Simulation summary

Within revPBE, InAgOS (space group P3m1, #156) is found to have an average DOS within approximately ±0.2 eV of the Fermi level of 0.417 states/eV per atom and a mean Fermi velocity ⟨v_F⟩ of 2.814 10⁵ m/s.

Within PBEsol, ordered Sn0.5Si0.5O2 (space group C2, #5) (+1% axial strain in the [001] direction) is found to have a conduction-band effective mass of 0.64 m₀.

CaF2-type nickel disilicide was studied in PW91, where its elastic constant C44 equals 67.04 GPa.

ordered K0.5Li0.5Ta0.75Nb0.25O3 (space group R3, #146) was studied in SevenNet-0 (machine-learned potential) (remark: without LO-TO splitting), where its highest Γ-point phonon frequency equals 911 cm⁻¹.

Within PET-OMat-S (machine-learned potential), ordered W0.375Mo0.625N (space group P3m1, #156) is found to have an elastic constant C44 of 211.9 GPa, a Poisson's ratio ν_H in the Hill approximation of 0.260, a polycrystalline longitudinal sound velocity of 7.386 km/s, a polycrystalline transverse sound velocity of 4.208 km/s and an elastic-constant Debye temperature T_D of 642.6 K.

Within r2SCAN, Th2P2SeS (space group P21/m) (at 1 GPa) is found to have an average DOS within approximately ±0.4 eV of the Fermi level of 0.225 states/eV per atom.

Within PW91, digallium trisulfide (Ga2S3) (space group R-3, #148) is found to have a calculated E_gap of 0.21 eV. In the lab, Ga2S3 (Cc) shows a band gap of 3.4 eV.

C4A3 (Ca4Al6O13) (space group I-43m, #217) ((001)-plane biaxial strain: -2%) was studied in PET-MAD-S 1.6 (machine-learned potential), where its strain energy per atom equals 4.929 meV atom⁻¹ and its mean in-plane stress σ_∥ (positive = tensile) equals -2.676 GPa.

NbScSi2 (space group Pmc21, #26) was studied in PET-OMAD-S (machine-learned potential), where its volume equals 16.0 Å³ per atom.

Within r2SCAN+D3(BJ), gamma-gallium monoselenide (space group R3m, #160) ((0001)-plane biaxial strain: +1%) is found to have a conduction-band effective mass of 0.14 m₀. Experiment gives unstrained GaSe (phase not stated) an electron mass of 1.6 m_e (along c, indirect-gap conduction band minimum).

LuHf (space group P-6m2, #187) (in the HfZr lattice) was studied in MACE-MPA-0 (machine-learned potential) (remark: without LO-TO splitting), where its highest Γ-point phonon frequency equals 98 cm⁻¹.

NbBr4 (space group C2/m) was studied in LDA (remark: doubtful: it includes the strain energy of another functional's geometry), where its formation energy per atom equals -1.26 eV per atom.

V2TaHfS8 (space group P2/m, #10) was studied in LDA, where its spin polarization near the Fermi level equals 25.12 % and its largest atomic spin magnetic moment equals 0.713 μ_B.

Within PBEsol, Ga7Pt3 (space group Im-3m, #229) is found to have a volume of 16.8 Å³ per atom.

Within vdW-DF-C09, Bi8AuPd (space group C222, #21) is found to have an average DOS within approximately ±0.2 eV of the Fermi level of 0.582 states/eV per atom.

Within revTPSS, MoTiTe4 (space group P-3m1, #164) (remark: doubtful: it includes the strain energy of another functional's geometry) is found to have a formation energy per atom of -0.45 eV per atom.

ordered Ga0.75In0.25Sb (space group P-43m, #215) was studied in PET-OMAD-S (machine-learned potential), where its volume equals 30.0 Å³ per atom.

AlIn2P2As (space group P3m1, #156) was studied in PBE, where its K_0 equals 62 GPa.

Al3As2Sb (space group P3m1) (+0.75% uniaxial strain along [0001]) was studied in r2SCAN+D3(BJ), where its calculated E_g (direct) equals 1.257 eV.

Rh3Pb2S2 (space group R-3m) was studied in r2SCAN, where its average DOS within approximately ±0.2 eV of the Fermi level equals 0.507 states/eV per atom and its melting point equals 1149 K.

A 2D sheet of ordered AlSe0.5S0.5 (in the Ga2SeS lattice) was studied in LDA, where its harmonic average of the effective mass of holes over crystal directions equals 2.781 m₀.

CaNa2NI (space group P4/mmm, #123) (-3% axial strain in the [100] direction) was studied in PBE, where its volume equals 22.9 Å³ per atom.

Within PBEsol, a sheet of Bi3SbTe6 is found to have an electron affinity χ of 4.44 eV.

Within PBE, ZrOTe (space group I-4m2) (remark: doubtful: it includes the strain energy of another functional's geometry) is found to have a formation energy per atom of -1.11 eV per atom.